DFT results

Formula & System & Functional & r_H–I (forming bond) [Å] & Mayer bond order (MBO) of the H–I bond being formed \\
\hline
transition state for the protolysis reaction MoI4 + (CH3)2NNH2 → Mo(CH3N(CH3)NH)I3 + HI in the gas phase & reaction in the triplet state & ωB97X-D3(BJ) & 2.11 & 0.51 \\